Calculated properties

When LuSnO (space group P4/nmm) is calculated with r2SCAN, the volumetric mass density is 8.94 g/cm³, the formation energy with respect to competing phases is 14 meV/atom, the cohesive energy Ec is 5.78 eV atom⁻¹ and the total density of states (TDOS) at EF is 0.19 per eV per atom. We ran r2SCAN+U on NaCa4Ti4TaSi5O25 (space group P1) and found that its volumetric mass density is 3.90 g/cm³ and its formation energy with respect to competing phases is 2 meV/atom. We ran r2SCAN on Y3Au4Ga7 (space group C2/m, No. 12) and found that its volumetric mass density is 9.60 g/cm³, its formation energy with respect to competing phases is 2 meV/atom, its cohesive energy Ec is 3.95 eV atom⁻¹ and its total density of states (TDOS) at EF is 0.28 per eV per atom. When AgAlGeTe4 (space group I-4, No. 82) is calculated with r2SCAN, the volumetric mass density is 5.36 g/cm³, the formation energy with respect to competing phases is -7 meV/atom and the cohesive energy Ec is 3.05 eV atom⁻¹. When Tb3AlC (space group Pm-3m, No. 221) is calculated with r2SCAN, the volumetric mass density is 7.26 g/cm³, the formation energy with respect to competing phases is -59 meV/atom and the total density of states (TDOS) at EF is 0.15 per eV per atom. We ran PBEsol on Y4C5 (space group Pbam, No. 55) and found that its volumetric mass density is 4.92 g/cm³, its formation energy with respect to competing phases is -9 meV/atom and its total density of states (TDOS) at EF is 0.36 per eV per atom. When Zn3BeSe4 (space group P-43m, No. 215) is calculated with r2SCAN, the volumetric mass density is 5.09 g/cm³, the formation energy with respect to competing phases is 17 meV/atom and the cohesive energy Ec is 3.15 eV atom⁻¹. When Ba2MnTiO6 (space group R-3m, No. 166) is calculated with r2SCAN+U, the volumetric mass density is 6.03 g/cm³ and the formation energy with respect to competing phases is 26 meV/atom. We ran r2SCAN on CsGaTe2 (space group I-42d) (no spin) and found that its volumetric mass density is 4.74 g/cm³ and its cohesive energy Ec is 2.86 eV atom⁻¹. We ran r2SCAN on HoIn (space group Pm-3m, No. 221) and found that its volumetric mass density is 9.02 g/cm³, its formation energy with respect to competing phases is 13 meV/atom and its total density of states (TDOS) at EF is 0.46 per eV per atom. We ran r2SCAN on Al8Hf24N15 (space group P3m1, No. 156) (nonmagnetic calculation) and found that its volumetric mass density is 11.42 g/cm³, its cohesive energy Ec is 6.75 eV atom⁻¹ and its total density of states (TDOS) at EF is 0.268 per eV per atom. When CaSc17B36 (space group R-3m, No. 166) is calculated with r2SCAN, the volumetric mass density is 3.61 g/cm³, the formation energy with respect to competing phases is 21 meV/atom, the cohesive energy Ec is 6.29 eV atom⁻¹ and the total density of states (TDOS) at EF is 0.26 per eV per atom. When Ca8H (space group Fm-3m) (no spin) is calculated with r2SCAN, the volumetric mass density is 1.61 g/cm³, the cohesive energy Ec is 2.18 eV atom⁻¹ and the total density of states (TDOS) at EF is 0.794 per eV per atom. When Ca2BiMnO6 (space group P21/c, No. 14) is calculated with r2SCAN, the volumetric mass density is 5.97 g/cm³, the formation energy with respect to competing phases is 70 meV/atom, the cohesive energy Ec is 4.93 eV atom⁻¹ and the total density of states (TDOS) at EF is 0.18 per eV per atom. We ran r2SCAN+rVV10 on Bi3SbTe6 (space group R3m) and found that its volumetric mass density is 7.29 g/cm³, its formation energy with respect to competing phases is 0 meV/atom and its cohesive energy Ec is 2.78 eV atom⁻¹. When YMoO3 (space group Pnma, No. 62) is calculated with r2SCAN, the volumetric mass density is 6.37 g/cm³, the formation energy with respect to competing phases is 148 meV/atom and the cohesive energy Ec is 6.46 eV atom⁻¹. When Na2VO3 (space group Pnma, No. 62) is calculated with r2SCAN, the volumetric mass density is 3.31 g/cm³, the formation energy with respect to competing phases is 29 meV/atom and the cohesive energy Ec is 4.89 eV atom⁻¹. We ran r2SCAN on SnV6O12 (space group R-3, No. 148) and found that its volumetric mass density is 5.39 g/cm³, its formation energy with respect to competing phases is 69 meV/atom, its cohesive energy Ec is 5.92 eV atom⁻¹ and its total density of states (TDOS) at EF is 0.34 per eV per atom. When CaMgAl3 (space group I-4m2, No. 119) is calculated with r2SCAN, the volumetric mass density is 2.17 g/cm³, the formation energy with respect to competing phases is 23 meV/atom, the cohesive energy Ec is 3.12 eV atom⁻¹ and the total density of states (TDOS) at EF is 0.23 per eV per atom. We ran r2SCAN on Nb2OF5 (space group I4/mmm) and found that its volumetric mass density is 3.64 g/cm³, its formation energy with respect to competing phases is 90 meV/atom, its cohesive energy Ec is 5.55 eV atom⁻¹ and its total density of states (TDOS) at EF is 0.39 per eV per atom. When Y2HfN3 (space group Immm, No. 71) is calculated with r2SCAN, the volumetric mass density is 8.22 g/cm³, the formation energy with respect to competing phases is 22 meV/atom, the cohesive energy Ec is 6.79 eV atom⁻¹ and the total density of states (TDOS) at EF is 0.18 per eV per atom. We ran r2SCAN+rVV10 on TiZnAl2 (space group P4/mmm, No. 123) and found that its volumetric mass density is 4.65 g/cm³, its cohesive energy Ec is 3.95 eV atom⁻¹ and its total density of states (TDOS) at EF is 0.299 per eV per atom. We ran r2SCAN on Zr4CuGe (space group I422) and found that its volumetric mass density is 7.06 g/cm³, its formation energy with respect to competing phases is 28 meV/atom, its cohesive energy Ec is 5.53 eV atom⁻¹ and its total density of states (TDOS) at EF is 1.22 per eV per atom. We ran r2SCAN on Ti3Nb2B6 (space group Cmmm, No. 65) and found that its volumetric mass density is 5.77 g/cm³, its formation energy with respect to competing phases is 0 meV/atom, its cohesive energy Ec is 6.77 eV atom⁻¹ and its total density of states (TDOS) at EF is 0.30 per eV per atom. When CaIrGe2 (space group Immm, No. 71) is calculated with r2SCAN, the volumetric mass density is 8.10 g/cm³, the formation energy with respect to competing phases is 23 meV/atom, the cohesive energy Ec is 4.89 eV atom⁻¹ and the total density of states (TDOS) at EF is 0.51 per eV per atom. We ran r2SCAN on Zr2PTe (space group R3m, No. 160) and found that its volumetric mass density is 6.57 g/cm³, its formation energy with respect to competing phases is 76 meV/atom, its cohesive energy Ec is 5.56 eV atom⁻¹ and its total density of states (TDOS) at EF is 0.52 per eV per atom. We ran r2SCAN on Cr3Pt12Al (space group P4/mmm, No. 123) and found that its volumetric mass density is 17.73 g/cm³, its formation energy with respect to competing phases is 6 meV/atom, its cohesive energy Ec is 5.57 eV atom⁻¹ and its total density of states (TDOS) at EF is 1.24 per eV per atom. We ran r2SCAN+rVV10 on ZrCoSi (space group Pnma) and found that its volumetric mass density is 6.73 g/cm³, its formation energy with respect to competing phases is -36 meV/atom, its cohesive energy Ec is 6.09 eV atom⁻¹ and its total density of states (TDOS) at EF is 0.45 per eV per atom. We ran r2SCAN on Ba2NbO4 (space group I4/mmm, No. 139) and found that its volumetric mass density is 6.36 g/cm³, its formation energy with respect to competing phases is 5 meV/atom, its cohesive energy Ec is 6.13 eV atom⁻¹ and its total density of states (TDOS) at EF is 0.29 per eV per atom. We ran r2SCAN on MgTi3N4 (space group Pm-3m, No. 221) and found that its volumetric mass density is 4.90 g/cm³, its formation energy with respect to competing phases is 7 meV/atom, its cohesive energy Ec is 6.13 eV atom⁻¹ and its total density of states (TDOS) at EF is 0.24 per eV per atom. We ran r2SCAN on nine-layer rhombohedral barium ruthenate and found that its volumetric mass density is 6.89 g/cm³, its formation energy with respect to competing phases is -25 meV/atom, its cohesive energy Ec is 5.41 eV atom⁻¹ and its total density of states (TDOS) at EF is 0.19 per eV per atom. We ran r2SCAN+rVV10 on NiPdGa (space group Pnma) and found that its volumetric mass density is 10.03 g/cm³, its formation energy with respect to competing phases is 45 meV/atom, its cohesive energy Ec is 4.58 eV atom⁻¹ and its total density of states (TDOS) at EF is 0.50 per eV per atom.